First-principles data

- monoclinic gallium oxide, gallium-site molybdenum (MoGa), 6-coordinate Ga site, mean Ga–O bond length 2.00 Å, spin-only moments 0 μB (charge +3) and 1 μB (charge +2), charge +3 in a higher-lying local minimum: HSE06 (remark: the host also self-traps holes; such energies were too low in their lab check) classical (Franck-Condon) emission energy for radiative hole capture at charge +2 0.08 eV, Franck-Condon photoionization energy for hole release from charge +3 2.27 eV
- (100) crystal plane of beta-phase ZrF4, as a surface, ligand transfer F* + TiCl4 → Cl* + TiFCl3, which hands Cl to a top Zr atom (originally bonded to 6 F; already with 2 Cl in place of as many F), 1.54 nm² slab cell: HSE06-D3(BJ)//r2SCAN+rVV10 (remark: not checked against measurements; other bonds change too) reaction energy at infinite separation of both reactants and products 0.15 eV, energy of reaction from the isolated reactants to the adsorbed products, without desorption -0.91 eV, E_des(product) 1.06 eV
- clean MgO(100), surface Mg atom (bonded to 5 O, and to N of the adsorbate; 0.1 Å above the adsorbate-free surface's top heavy atom; one of 3 alike) beside intact adsorbed Hf(NEtMe)4, adsorbed at an areal density of 0.71/nm²: HSE06 ΔSCF on r2SCAN+rVV10 geometries (remark: its lab check passed, but had no case like this) Mg 2p3/2 CLS relative to the substrate component 0.51 eV
- amorphous mixed oxide of indium, gallium and zinc in the atomic proportions 2:1:3, O atom (bonded to 2 In and 1 Ga; 2.94 Å from the defect) at an O vacancy (charge +2; the missing O was bonded to 1 In and 3 Zn; nearest metals Zn at 1.9 Å, Zn at 2.1 Å, In at 2.5 Å, Zn at 2.6 Å and Zn at 3.1 Å): r2SCAN (remark: not checked against measurements; a learned potential made the glass; without the cell's charged background, about 0.2 eV higher per unit of positive charge; with the core hole its sign may differ) ΔEB(O 1s, initial state) with respect to the pristine-film O average -0.25 eV, defect-induced initial-state shift in the O 1s binding energy of the same atom 0.17 eV
- LiNbO3 in R3c, cleavage on the (10-11) plane, LiNbO3-type structure: r2SCAN (remark: this method missed its lab check; may depend on the slab's thickness; the slab may have begun to change phase, so it may depend on the thickness; leaves out plastic flow and lattice trapping) ideally brittle (Griffith) mode I toughness, minimised over crack front orientation 0.63 MPa m^0.5, Griffith K_Ic for the toughest crack-front direction 0.64 MPa m^0.5
- amorphous TiO2 with one added Rh atom, charge state +1, ground-state site in each structural model, averaged over models: r2SCAN (remark: a learned potential made the glass) Rh Bader charge 0.69 e, M_tot 0.0 μB
- HfO2/SiO2 on Si0.75Ge0.25(001) pseudomorphically strained to Si, added O atom (bonded to 1 H at 0.96 Å and 1 Si at 1.67 Å with an angle of 114°; 0.1 Å into the amorphous SiO2 from the Si0.75Ge0.25/SiO2 interface at the channel's upper face) at an O vacancy with added H and OH (charge 0; 0.2 Å into the amorphous SiO2 from the Si0.75Ge0.25/SiO2 interface at the channel's upper face) in a stack: HSE06 (remark: one small model of the interface; the alloy is an ordered stand-in) IAO partial charge on O in the ground state -0.83 e
- Si2H6 on NiSi2(111) with Si termination and an Cl precoverage of 8.7 per nm², slab cell with a surface area of 1.15 nm²: optB88-vdW//rev-vdW-DF2 (remark: the same calculation in rev-vdW-DF2 missed its lab check on clean surfaces; the surface itself rearranges) adsorption energy E_ads (negative = bound) -0.37 eV, coverage-induced change in adsorption energy from the clean surface (positive if weaker) 0.07 eV
- amorphous mixed oxide of indium, gallium and zinc in the atomic proportions 1:4:1, O atom (bonded to 1 In and 2 Ga; 3.16 Å from the defect) at an O vacancy (charge 0; the missing O was bonded to 1 Ga and 2 Zn; nearest metals Zn at 1.5 Å, Ga at 1.7 Å, Zn at 1.9 Å, Ga at 3.2 Å and In at 3.6 Å): r2SCAN (remark: such values missed their lab check; a learned potential made the glass; includes a lasting rearrangement of the glass) ¹⁷O NMR quadrupolar coupling parameter C_Q 5.96 MHz, η (EFG) 0.23
- dimerized Si(100) (2×1) with a monolayer of Cl, one on each dimer atom, C atom (in C13H17HfO; bonded to 3 H and C; one of 2 alike) of reacted Hf(MeCp)2Me(OMe) (split into C13H17ClHfO (with Cl from the slab, with no bond to the surface) and CH3 (on Si)), adsorbed at an areal density of 0.42/nm²: r2SCAN ΔSCF on r2SCAN+rVV10 geometries (remark: not checked against measurements; other products may be lower) core-level C 1s binding-energy shift (relative to C bonded to 3 H and C in gaseous Hf(MeCp)2Me(OMe)) -0.60 eV, initial-state part of the C 1s shift (relative to C bonded to 3 H and C in gaseous Hf(MeCp)2Me(OMe)) 0.14 eV, final-state (screening) part of the C 1s shift (relative to C bonded to 3 H and C in gaseous Hf(MeCp)2Me(OMe)) -0.74 eV
- amorphous mixed oxide of indium, gallium and zinc in the atomic proportions 3:1:1, In atom (neighbours O at 2.09, 2.11, 2.12, 2.16, 2.19 and 2.29 Å; nearest metal Zn at 3.25 Å; 2.58 Å from the defect) at interstitial H (charge +1; as a hydroxyl; nearest metals In at 2.6 Å, In at 2.6 Å, In at 2.6 Å, Ga at 2.7 Å and In at 2.8 Å): LAK on r2SCAN geometries (remark: such values missed their lab check, which had only other elements; a learned potential made the glass; includes a lasting rearrangement of the glass) ¹¹⁵In NQCC (C_Q) -144 MHz, η (EFG) 0.69
- GaN (gallium nitride), gallium-site rhodium (RhGa), charge +1, spin 1/2, about C1 symmetry, nucleus: Ga with 4 N at 1.93 to 1.94 Å, 3.27 Å from the atom with the most spin: r2SCAN on HSE06 geometries ⁶⁹Ga quadrupole coupling constant 7.93 MHz, integrated spin magnetization in the atom's Voronoi volume 0.011 electrons
- dissociation of adsorbed SiH2I2 into SiHI2* and H* on Si-terminated WSi2(112) (tetragonal phase) bearing 4.8 CH3 per nm², slab cell with a surface area of 1.24 nm²: RPBE//rev-vdW-DF2 (remark: the surface itself rearranges; the layer rearranges into a higher form than its reference, and a lower one may exist; the reactant is unbound in this method, so this means little) activation energy from the adsorbed reactant 2.10 eV
- amorphous In-Ga-Zn oxide (In:Ga:Zn = 3:2:1), O atom (bonded to 2 In and 1 Ga; 3.41 Å from the defect) at an O vacancy holding one H (charge -1; as H on metal; the missing O was bonded to 1 In, 2 Ga and 1 Zn; nearest metals Ga at 1.8 Å, Ga at 2.2 Å, In at 2.5 Å, Ga at 3.0 Å and Zn at 3.2 Å): HSE06 on r2SCAN geometries (remark: such values missed their lab check; a learned potential made the glass; it may ionize in a larger cell; metals trap two of the electrons, and in HSE06 such forms are almost never as stable as charge +1; includes a lasting rearrangement of the glass) ¹⁷O NMR quadrupolar coupling parameter C_Q 5.41 MHz
- bare TiO2(101) (anatase), gain peak (mostly the Mo-O stretch of O bonded to Mo) in the infrared difference spectrum (after less before, reacting groups only, field normal to the surface, 20 cm-1 line width) of the step MoO2Cl* → MoO2* + Cl* (earlier: MoO2Cl2 dissociates at its bond to Cl), 1.2 nm² per periodic cell: r2SCAN+rVV10 (remark: such values missed their lab check in r2SCAN+rVV10; the product may have lower forms) vibrational frequency in the harmonic approximation 1032 1/cm
- 4H-silicon carbide, boron–magnesium complex (BC–MgSi), global-minimum configuration found for each charge state: r2SCAN (remark: its two charges lie on unlike sites or axes; not checked against measurements) (-/2-) defect level above the top of the valence band 1.53 eV, dε(-1/-2)/dP, referenced to the VBM 6 meV/GPa, rate of change with pressure of EC − ET for the (-1/-2) level -4 meV/GPa